Computed values

RhIrSrS6 (P312)
functional: PBEsol
bulk modulus: 75 GPa

Ti3TaN (Pm-3m)
functional: PBEsol
bulk modulus: 192 GPa

AlY2CaO (P4/mmm)
functional: SevenNet-0 (machine-learned potential)
bulk modulus: 84 GPa

Al5As3Sb2 (Imm2)
functional: PET-MAD-S 1.6 (machine-learned potential)
bulk modulus: 60 GPa

ZnCuMgAu (F-43m)
functional: PET-OMat-S (machine-learned potential)
bulk modulus: 97 GPa

PdTiGeSi (Pmn21)
functional: PBEsol
bulk modulus: 139 GPa

Sn2Zn (Fm-3m)
functional: PET-OMat-S (machine-learned potential)
bulk modulus: 50 GPa

CuAuZr (P-6m2)
functional: EAM (force field)
bulk modulus: 120 GPa

Nb2V2CN (P3m1)
functional: PBEsol
bulk modulus: 237 GPa

Pd5Co (Cmmm)
functional: PET-OMat-S (machine-learned potential)
bulk modulus: 155 GPa

CoMnZrGe (F-43m)
functional: PET-OMat-S (machine-learned potential)
bulk modulus: 186 GPa

CuIrLaCa (Amm2)
functional: HSE06
bulk modulus: 62 GPa

GaAlS2Te (Cc)
functional: PBEsol
bulk modulus: 28 GPa

Sc2MgN (R-3m)
functional: PBEsol
bulk modulus: 79 GPa

CaSrCl2Br2 (P-1)
functional: PBEsol
bulk modulus: 24 GPa

MgCd2SeTe2 (P3m1)
functional: PET-OMAD-S (machine-learned potential)
bulk modulus: 41 GPa